Simulation summary

Hf (hafnium) [P63/mmc, #194], vacancy-mediated migration of Ir, on the Hf sublattice, in a pair with one Hf vacancy by r2SCAN meta-GGA -> Ir magnetic moment in the lowest-energy configuration 0 Bohr magnetons, relaxation volume Ω_rel of the lowest-energy state -16.3 Å^3, closest Ir-Hf contact in the lowest-energy structure 2.65 angstrom
OsAl [Pm-3m, #221], Ni substitutional on Os (Ni_Os), chemical potentials bounded by the elemental phases or spontaneous vacancy formation, competing compounds not considered by optB86b-vdW on r2SCAN geometries (remark: not checked against measurements) -> Ni impurity formation energy in the Os-rich limit, referenced to bulk Ni -0.56 eV, Ni impurity formation energy in the Al-rich limit, referenced to bulk Ni -1.30 eV
otherwise hydrogen-covered silicon (110) face, band of the symmetric Sn-Cl stretch of Cl bonded to Sn (mixed with the motion of the slab's own bonds; 2 modes per cell) at the reacting site after the step SnCl4(g) → SnCl3* + Cl* (at two bonded surface atoms (bare Si and bare Si)), 1.3 nm² supercell by r2SCAN+rVV10 (remark: the product may have lower forms; less sure, as it couples to atoms that were held) -> proportion of the band due to the named motion 43 %
a bilayer of WSSe (Se-W-S from the bottom) on WSSe (S-W-Se from the bottom) in AbA BcB stacking, under a vertical pressure of 1 GPa, sites lettered from the bottom, anions in capitals by optB86b-vdW (remark: not checked against measurements) -> vacuum-aligned VBM (upper-side vacuum) -5.824 eV, E_CBM − E_vac (top side) -4.427 eV
CuAu-ordered GaAlAs2 [P-4m2, #115], Fe interstitial (Fe_i), chemically ordered alloy by DD-RSH-CAM -> shortest Fe–As bond length, q = +2 2.49 angstrom, shortest Fe–Ga bond length, q = +1 2.56 angstrom, shortest Fe–Ga bond length, q = 0 2.56 angstrom
gas-phase proton-transfer reaction Ta(CH3O)Br4 + CH3OH → Ta(CH3O)2Br3 + HBr by transition-state theory with Eckart tunneling on ωB97M-V//ωB97X-D3(BJ) (remark: this method missed its lab check on rates; overstated, as the saddle lies below the reactants) -> log10 of the per-collision reaction probability at 100 °C in the high-pressure limit -4.1, log10 of the per-collision reaction probability at 200 °C in the high-pressure limit -4.5, log10 of the per-collision reaction probability at 300 °C in the high-pressure limit -4.7, log10 of the per-collision reaction probability at 400 °C in the high-pressure limit -4.8
ZrSiO4 [I41/amd], P on Si's site next to P on Si's site, charge +1, spin 1/2, about Cs symmetry, nucleus: O with 1 P at 1.52 Å and 2 Zr at 2.27 to 2.34 Å, 2.27 Å from the atom with the most spin by PBEsol on HSE06 geometries (remark: this charge is never the stable one) -> a_iso(¹⁷O) 6.09 MHz, ¹⁷O dipolar hyperfine coupling T (A∥ = a_iso + 2T) -0.36 MHz, ¹⁷O quadrupole coupling constant -4.92 MHz, net unpaired spin inside the atomic Voronoi polyhedron 0.027 electrons
bare NiSi(010), in the setting Pnma, whose b is the shortest axis, C atom (in C2H6N; bonded to 3 H and N; one of 2 alike) of reacted Ta(NMe2)5 (split into C8H24N4Ta (on Ni and Si) and C2H6N (on Ni and Si)), coverage 0.44 per nm² by r2SCAN ΔSCF on r2SCAN+rVV10 geometries (remark: not checked against measurements; the thin slab distorts; the surface is metastable, as it has a lower form; other products may be lower) -> C 1s binding energy plus the adsorbate-free surface's work function, minus the 1s binding energy of C bonded to 3 H and N in gas-phase Ta(NMe2)5 -0.22 eV, initial-state part of the C 1s shift (relative to C bonded to 3 H and N in gaseous Ta(NMe2)5, after adding the adsorbate-free surface's work function) 1.65 eV, final-state (screening) part of the C 1s shift (relative to C bonded to 3 H and N in gaseous Ta(NMe2)5, after adding the adsorbate-free surface's work function) -1.87 eV
hexagonal La2O3 with a bare (0001) surface, surface O atom (bonded to 4 La; 0.9 Å below the adsorbate-free surface's top heavy atom) beside reacted HCl (split into Cl (on La) and H (on O)), coverage 0.83 × 10¹⁴ cm⁻² by HSE06 ΔSCF on r2SCAN+rVV10 geometries (remark: its lab check passed, but had no case like this; other products may be lower; a little less sure, as it converged slowly) -> O 1s core-level binding energy (CLBE, from the surface's pre-adsorption vacuum level, aligned to one measured peak) 532.98 eV
short-circuited TaN(111)/Hf0.5Zr0.5O2(001)/TaN(111) capacitor with a polar Pca2_1 film and Ta-terminated electrodes, cation-ordered alloy, 8 cation planes thick, rocksalt TaN coherently strained to the film, sharp interfaces, no domain walls, P with respect to cubic fluorite, fluorine excess of 1/2 per outermost cation at the upper interface, P toward that interface by RPBE on r2SCAN+rVV10 geometries (remark: not checked against measurements; an electrode reconstructed) -> internal electric field along the film normal (positive along the polarization) -0.8 MV/cm
a-InGaZnO (In:Ga:Zn = 1:4:1), O atom (bonded to 1 In and 2 Ga; 2.90 Å from the defect) at an O vacancy (charge 0; the missing O was bonded to 1 In and 2 Ga; nearest metals Ga at 1.8 Å, In at 1.8 Å, Ga at 2.6 Å, Ga at 3.3 Å and Ga at 3.3 Å) by r2SCAN meta-GGA (remark: not checked against measurements; a learned potential made the glass; with the core hole its sign may differ) -> initial-state contribution to the O 1s binding energy shift from the average over O atoms in the defect-free film 0.24 eV, O 1s BE shift (initial state only, same atom, defective minus pristine) -0.07 eV
ruthenium substituting for nickel at the Σ5 (210)[001] symmetric tilt grain boundary in fluorite NiSi2, most stable site, solute coverage of 1 atom per 1.30 nm² by r2SCAN meta-GGA -> solute-to-nearest-Si distance for the Ru solute 2.38 angstrom, q_Bader of the Ru solute -0.94 e, Voronoi cell volume of the Ru solute 13.4 Å^3
Si–H oxidation in Si(SiH3)3–H (Si model cluster) by HO2⁻(aq), 2 additional explicit water molecules, 1 M etchant, stepwise oxidation by ωB97M-V/SMD//B3LYP-D4 (remark: this method missed its lab check; probably too high, as this functional overestimates saddles with a long O-O bond) -> Gibbs free energy of activation ΔG‡ at 25 °C for the greatest climb from the reactants or any previously reached minimum 98.5 kJ/mol, common logarithm of the transition-state theory (TST) rate per bond per second in 1 molar etchant at 25 °C -4.5, per-bond log_10(k_TST/L mol⁻¹ s⁻¹) at 25 °C in the dilute limit -4.5
4H-silicon carbide [P63mc, #186], complex formed by an As substitutional on Si and a missing Si atom (As_Si–v_Si), hexagonal and quasi-cubic Si sites, net spin 3 μB at charge 0 and 2 μB at charge -1, metastable configuration at charge -1 by DD-r2SCAN (remark: the same atoms are lower as another defect; the spin is unsure; such values missed their lab check) -> emission FWHM at 0 K for electron capture in charge state 0 0.30 eV, full width at half maximum of the emission band at 0 K for hole capture at charge -1 0.38 eV
interstitial O near the SiO2/Si0.75Ge0.25(001) interface, with Si0.75Ge0.25 strained to match Si, 1.8-Å depth in Si0.75Ge0.25 relative to interface 1, 2 Si first neighbours at q = 0 versus 2 at q = -2 by r2SCAN meta-GGA (remark: one site in one model; shallow levels aren't counted; the defect moves or rebonds away from this site) -> equilibrium defect charge state across the full band gap of Si0.75Ge0.25 0.00 e
monoclinic HfO2 [P21/c], vacancy of Hf next to interstitial H, net spin 1 μB at charge 0 and 0 μB at charge -1 by r2SCAN meta-GGA (remark: the host also self-traps holes; such energies were too low in their lab check) -> Franck-Condon photoionization energy for hole release from charge 0 2.37 eV
surface reaction Rh(CH2CHCH)(CO)2_ads → Rh(CO)2_ads + CH2CHCH_ads over Rh(100) by RPBE//rev-vdW-DF2 -> activation barrier relative to the adsorbed reactant 0.17 eV
α-quartz SiO2(10-10) with a vicinal silanol density of 7.6 nm⁻², etch step (*O)2SiF2 + HF(g) → (*O)SiF3 + *OH (HF breaking the Si-O back bond; once the site has reacted with 1 HF), 1.31 nm² supercell by r2SCAN+rVV10 (remark: this method missed its lab check on barriers) -> activation energy E_a with respect to the adsorbed reactant state 1.52 eV, transition state energy E_TS referenced to the free reactants 0.76 eV, reverse activation barrier 1.13 eV
bare monoclinic ZrO2(-111), surface Zr atom (bonded to 6 O, and to F of the adsorbate; 1.2 Å below the adsorbate-free surface's top heavy atom) beside intact adsorbed SF6, coverage 0.75 per nm² by HSE06 ΔSCF on r2SCAN+rVV10 geometries (remark: its lab check passed, but had no case like this; its calibration, in a metal, may not carry over; less sure for a transition metal in a compound) -> Zr 3d5/2 core-level binding energy (CLBE, from the surface's pre-adsorption vacuum level, aligned to one measured peak) 186.97 eV
amorphous In-Ga oxide (In:Ga = 1:5), Ga atom (bonded to 4 O; 3.35 Å from the defect) at interstitial H (charge -1; as H on metal; nearest metals Ga at 1.5 Å, Ga at 2.7 Å, Ga at 2.9 Å, In at 3.2 Å and Ga at 3.3 Å) by HSE06 on r2SCAN geometries (remark: such values missed their lab check; a learned potential made the glass; usually not the lowest form at this charge; includes a lasting rearrangement of the glass) -> nuclear quadrupole coupling constant C_Q of ⁷¹Ga 34.7 MHz
H diffusion along the coincidence interface of Rh(111) with bcc Ta(110), domain matching at 6:5 surface unit cells, 19.5° twist, Ta carrying strains of -0.4% and -2.4% by DFT (PBEsol) (remark: the same calculation in r2SCAN missed its lab check; an idealized interface; the defect probably lies lower away from the interface) -> interstitial H migration energy along [-101] 0.53 eV, interstitial H migration energy along [1-21] 0.53 eV
zinc blende indium phosphide [F-43m, #216], Ga substitutional on P (Ga_P), charge +3, spin 1/2, about Cs symmetry, nucleus: Ga with 1 P at 2.67 Å and 3 In at 2.78 to 3.02 Å, part of the defect and with the most spin by DD-PBE0 on HSE06 geometries (remark: this charge is never the stable one) -> net unpaired spin inside the atomic Voronoi polyhedron 0.268 electrons
atomic H adsorbed on Al/Sc-terminated Al3Sc(111) precovered with 2.5 (MeCp) per nm², 2.03 nm² cell by optB88-vdW//rev-vdW-DF2 (remark: the same calculation in rev-vdW-DF2 missed its lab check on clean surfaces; the surface itself rearranges; may include a further rebuilding of the surface; the clean surface's cell may differ in width) -> adsorption energy relative to that on the clean surface (positive = destabilized) 0.09 eV
ZrAl3 [I4/mmm], cleavage on the (001) plane, D023 structure, cut between atomic planes 2.14 Å apart, with 1 Al per cell outermost on one side and 2 Al per cell on the other by RPBE on rescaled r2SCAN geometries (remark: not checked against measurements; may be of another magnetic state) -> Griffith work of fracture after relaxation in a 1×1 in-plane cell (both fracture surfaces together) 2.93 J m-2, unrelaxed work of separation (both surfaces combined) 2.98 J m-2, maximum traction under rigid separation (estimated at the r2SCAN peak-traction opening) 18.8 GPa
WSi2 [I4/mmm], Ga on Si's site by RPBE on r2SCAN geometries (remark: not checked against measurements; may not be converged with the cell's size) -> solution energy of Ga relative to bulk Ga and bulk Si 0.48 eV
Al2O3 on Al0.25Ga0.75N(0001), O atom (bonded to 3 Al at 1.82 to 1.85 Å; 1.5 Å from the defect's centre; 3.7 Å into the amorphous Al2O3 from the interface at the Ga face (0001) of Al0.25Ga0.75N) at an O vacancy (charge +2; 2.7 Å into the amorphous Al2O3 from the interface at the Ga face (0001) of Al0.25Ga0.75N) in a stack by PBEsol ΔSCF on HSE06 geometries (remark: atoms' shifts narrowly missed their lab check; one small model of the interface; the glass has partly ordered) -> defect-induced shift in the O 1s binding energy of the same atom 2.54 eV, initial-state O 1s binding energy shift relative to the same atom in the defect-free structure 2.50 eV, final-state (screening) contribution to the O 1s binding energy shift relative to the same atom in the defect-free structure 0.04 eV
a-Ta2O5 (4.7 OH/nm²), Al atom (in C3H7AlO; bonded to O, and to 3 O of the surface) of the adsorbed product of the step O-H* + O-AlMe(OiPr)* → (O)2Al(OiPr)* + CH4 (earlier: AlMe2(OiPr) monomer binds at O-H and loses Me as CH4), coverage 0.79 × 10¹⁴ cm⁻² by r2SCAN ΔSCF on r2SCAN+rVV10 geometries (remark: not checked against measurements; one small patch, and a learned potential made the glass; the surface is metastable, as it has a lower form; the product may have lower forms) -> Al 2p3/2 binding energy shift vs. gaseous dimethylaluminum isopropoxide (reference Al bonded to O and 2 C) -0.05 eV, initial-state part of the Al 2p3/2 shift (relative to Al bonded to O and 2 C in gaseous AlMe2(OiPr)) 0.90 eV, final-state (screening) contribution to the Al 2p3/2 core-level binding-energy shift relative to Al bonded to O and 2 C in gaseous AlMe2(OiPr) -0.95 eV
a-InGaZnO (In:Ga:Zn = 1:2:1), O atom (bonded to 2 Ga and 1 Zn; 3.24 Å from the defect) at interstitial H (charge -1; as H on metal; nearest metals Zn at 1.6 Å, Ga at 1.9 Å, Ga at 3.0 Å, Ga at 3.1 Å and Ga at 3.2 Å) by HSE06 on r2SCAN geometries (remark: such values missed their lab check; a learned potential made the glass; usually not the lowest form at this charge) -> ¹⁷O quadrupolar coupling constant C_Q 5.32 MHz
amorphous In-Zn oxide (In:Zn = 5:1), O atom (bonded to 4 In; 2.80 Å from the defect) at interstitial H (charge -1; as H on metal; nearest metals In at 1.8 Å, In at 2.2 Å, In at 2.8 Å, In at 3.0 Å and In at 3.3 Å) by r2SCAN meta-GGA (remark: not checked against measurements; a learned potential made the glass; the structure isn't a minimum in HSE06; usually not the lowest form at this charge; without the cell's charged background, about 0.2 eV higher per unit of positive charge; with the core hole its sign may differ) -> initial-state contribution to the O 1s binding energy shift from the average over O atoms in the defect-free film 0.03 eV, O 1s BE shift (initial state only, same atom, defective minus pristine) -0.20 eV
2H-MoS2 (P63/mmc) with Cl on 6.25% of the S sites (2.3×10²¹ cm⁻³), bulk layered crystal, periodic array of neutral dopants, at the undoped r2SCAN+rVV10 lattice, site symmetry 3m, no spin-orbit coupling by HSE06 on r2SCAN+rVV10 geometries (remark: not checked against measurements) -> calculated host E_g without dopants 1.489 eV
amorphous In-Ga-Zn oxide (In:Ga:Zn = 1:3:2), Ga atom (bonded to 4 O; 3.70 Å from the defect) at an O vacancy with one H 2.6 Å away (charge -1; as H on metal; the missing O was bonded to 1 Ga and 3 Zn; the metals nearest to the vacant site are Ga at 1.5 Å, Zn at 1.7 Å, Zn at 1.8 Å, Zn at 3.0 Å and Ga at 3.3 Å) by HSE06 on r2SCAN geometries (remark: such values missed their lab check; a learned potential made the glass; metals trap two of the electrons, and in HSE06 such forms are almost never as stable as charge +1) -> nuclear quadrupole coupling constant C_Q of ⁷¹Ga -18.7 MHz
H_i in the interfacial region of GeO2 on Ge(001), 7.7 Å into the Ge from interface 2, bonded to 2 Ge at charge +1, bonded to 1 Ge at charge -1 by HISS (remark: one site in one model; a metastable level in HSE06; its depth differs with its charge; the same calculation in HSE06 missed its lab check) -> 0/-1 trap level above the germanium valence band edge 0.49 eV